{"compound": "Ba2Mg2Sb3", "space_group": "C2/m", "system": "holes", "method": "r²SCAN+SOC", "remark": "The undoped crystal's own electrons and holes change the coefficient by 10 μV/K or more up to 10¹⁸ per cm³ at 600 K and up to 10¹⁹ at 900 K, and the second set's often at heavier doping and lower temperature too. Those values hang on the gap, and on giving electrons and holes the same relaxation time. r2SCAN usually makes a gap too narrow. HSE06 gives these bands a gap of 0.68 eV", "Seebeck coefficient α for a doping density of 1e+18/cm³ at 900 K [μV/K]": 66, "Seebeck coefficient α for a doping density of 1e+19/cm³ at 900 K [μV/K]": 204, "Seebeck coefficient α for a doping density of 1e+20/cm³ at 900 K [μV/K]": 198, "Seebeck coefficient α for a doping density of 1e+21/cm³ at 900 K [μV/K]": 32}
{"compound": "NbNiAs", "space_group": "#62", "system": "conduction electrons", "method": "r²SCAN+SOC", "remark": "The undoped crystal's own electrons and holes change the coefficient by 10 μV/K or more up to 10²¹ per cm³ at 300 K, up to 10²¹ at 600 K and up to 10²¹ at 900 K, and the second set's often at heavier doping and lower temperature too. Those values, of which some even have their sign reversed, hang on the overlap, and on giving electrons and holes the same relaxation time. r2SCAN can close a real gap. HSE06 gives these bands no gap", "Seebeck coefficient α for a doping density of 1e+18/cm³ at 900 K [μV/K]": -2, "Seebeck coefficient α for a doping density of 1e+19/cm³ at 900 K [μV/K]": -2, "Seebeck coefficient α for a doping density of 1e+20/cm³ at 900 K [μV/K]": -5, "Seebeck coefficient α for a doping density of 1e+21/cm³ at 900 K [μV/K]": -30}
{"compound": "BaTi5O11", "space_group": "P21/c", "system": "electrons", "method": "HSE", "Seebeck coefficient α for a doping density of 1e+18/cm³ at 900 K [μV/K]": -749, "Seebeck coefficient α for a doping density of 1e+19/cm³ at 900 K [μV/K]": -550, "Seebeck coefficient α for a doping density of 1e+20/cm³ at 900 K [μV/K]": -353, "Seebeck coefficient α for a doping density of 1e+21/cm³ at 900 K [μV/K]": -163}
{"compound": "Ba2Ag2SbP", "space_group": "#187", "system": "valence-band holes", "method": "r²SCAN+SOC", "remark": "The undoped crystal's own electrons and holes change the coefficient by 10 μV/K or more up to 10¹⁸ per cm³ at 300 K, up to 10¹⁹ at 600 K and up to 10²⁰ at 900 K, and the second set's often at heavier doping and lower temperature too. Those values hang on the gap, and on giving electrons and holes the same relaxation time. r2SCAN usually makes a gap too narrow. HSE06 gives these bands a gap of 0.38 eV", "Seebeck coefficient α for a doping density of 1e+18/cm³ at 900 K [μV/K]": 12, "Seebeck coefficient α for a doping density of 1e+19/cm³ at 900 K [μV/K]": 43, "Seebeck coefficient α for a doping density of 1e+20/cm³ at 900 K [μV/K]": 131}
{"compound": "SrAg2O4", "space_group": "#88", "system": "conduction electrons", "method": "HSE06+SOC", "Seebeck coefficient α for a doping density of 1e+18/cm³ at 900 K [μV/K]": -745, "Seebeck coefficient α for a doping density of 1e+19/cm³ at 900 K [μV/K]": -546, "Seebeck coefficient α for a doping density of 1e+20/cm³ at 900 K [μV/K]": -349, "Seebeck coefficient α for a doping density of 1e+21/cm³ at 900 K [μV/K]": -156}
{"compound": "monazite-type CaSeO4", "space_group": "#14", "system": "valence-band holes", "method": "HSE06+SOC", "remark": "The holes are so heavy that they may hop rather than move in bands, which the calculation assumes", "Seebeck coefficient α for a doping density of 1e+18/cm³ at 900 K [μV/K]": 863, "Seebeck coefficient α for a doping density of 1e+19/cm³ at 900 K [μV/K]": 664, "Seebeck coefficient α for a doping density of 1e+20/cm³ at 900 K [μV/K]": 466, "Seebeck coefficient α for a doping density of 1e+21/cm³ at 900 K [μV/K]": 268}
{"compound": "Y3Cu3Sb4", "space_group": "#220", "system": "conduction electrons", "method": "r²SCAN+SOC", "remark": "The undoped crystal's own electrons and holes change the coefficient by 10 μV/K or more up to 10¹⁹ per cm³ at 600 K and up to 10¹⁹ at 900 K, and the second set's often at heavier doping and lower temperature too. Those values hang on the gap, and on giving electrons and holes the same relaxation time. r2SCAN usually makes a gap too narrow. HSE06 gives these bands a gap of 0.51 eV", "Seebeck coefficient α for a doping density of 1e+18/cm³ at 900 K [μV/K]": -104, "Seebeck coefficient α for a doping density of 1e+19/cm³ at 900 K [μV/K]": -164, "Seebeck coefficient α for a doping density of 1e+20/cm³ at 900 K [μV/K]": -169, "Seebeck coefficient α for a doping density of 1e+21/cm³ at 900 K [μV/K]": -80}
{"compound": "Na4P4O12·4H2O", "space_group": "#2", "system": "conduction electrons", "method": "r²SCAN+SOC", "Seebeck coefficient α for a doping density of 1e+18/cm³ at 900 K [μV/K]": -558, "Seebeck coefficient α for a doping density of 1e+19/cm³ at 900 K [μV/K]": -361, "Seebeck coefficient α for a doping density of 1e+20/cm³ at 900 K [μV/K]": -175}
{"compound": "In6Se7", "space_group": "P21/m", "system": "holes", "method": "HSE06+SOC", "Seebeck coefficient α for a doping density of 1e+18/cm³ at 900 K [μV/K]": -53, "Seebeck coefficient α for a doping density of 1e+19/cm³ at 900 K [μV/K]": 152, "Seebeck coefficient α for a doping density of 1e+20/cm³ at 900 K [μV/K]": 155, "Seebeck coefficient α for a doping density of 1e+21/cm³ at 900 K [μV/K]": 54}
{"compound": "NaZn2(HPO4)(PO4)", "space_group": "#2", "system": "valence-band holes", "method": "r²SCAN+SOC", "remark": "The holes are so heavy that they may hop rather than move in bands, which the calculation assumes", "Seebeck coefficient α for a doping density of 1e+18/cm³ at 900 K [μV/K]": 823, "Seebeck coefficient α for a doping density of 1e+19/cm³ at 900 K [μV/K]": 625, "Seebeck coefficient α for a doping density of 1e+20/cm³ at 900 K [μV/K]": 426, "Seebeck coefficient α for a doping density of 1e+21/cm³ at 900 K [μV/K]": 228}
{"compound": "Ba2CaBi2", "space_group": "#36", "system": "conduction electrons", "method": "r²SCAN+SOC", "remark": "The undoped crystal's own electrons and holes change the coefficient by 10 μV/K or more up to 10¹⁸ per cm³ at 900 K, and the second set's often at heavier doping and lower temperature too. Those values hang on the gap, and on giving electrons and holes the same relaxation time. r2SCAN usually makes a gap too narrow. HSE06 gives these bands a gap of 0.95 eV", "Seebeck coefficient α for a doping density of 1e+18/cm³ at 900 K [μV/K]": -473, "Seebeck coefficient α for a doping density of 1e+19/cm³ at 900 K [μV/K]": -361, "Seebeck coefficient α for a doping density of 1e+20/cm³ at 900 K [μV/K]": -188, "Seebeck coefficient α for a doping density of 1e+21/cm³ at 900 K [μV/K]": -84}
{"compound": "AgVF6", "space_group": "P42/mcm", "system": "holes", "method": "r²SCAN+SOC", "remark": "The undoped crystal's own electrons and holes change the coefficient by 10 μV/K or more up to 10¹⁹ per cm³ at 900 K, and the second set's often at heavier doping and lower temperature too. Those values hang on the gap, and on giving electrons and holes the same relaxation time. r2SCAN usually makes a gap too narrow. HSE06 gives these bands a gap of 2.40 eV; The holes are so heavy that they may hop rather than move in bands, which the calculation assumes", "Seebeck coefficient α for a doping density of 1e+18/cm³ at 900 K [μV/K]": 588, "Seebeck coefficient α for a doping density of 1e+19/cm³ at 900 K [μV/K]": 628, "Seebeck coefficient α for a doping density of 1e+20/cm³ at 900 K [μV/K]": 450, "Seebeck coefficient α for a doping density of 1e+21/cm³ at 900 K [μV/K]": 252}